Simulation summary

WOF₄ (#2) was studied in HSE (remark: it relaxed far from the starting structure), where its a-axis length equals 5.777 Å, its lattice parameter b equals 9.378 Å, its lattice constant c equals 9.413 Å, its lattice angle α equals 110.51 °, its lattice angle β equals 91.88 ° and its lattice angle γ equals 91.93 °.
AlBr₃ (#14) was studied in SCAN, where its a-axis length equals 7.528 Å, its lattice parameter b equals 7.109 Å, its lattice constant c equals 10.317 Å and its lattice angle β equals 96.97 °.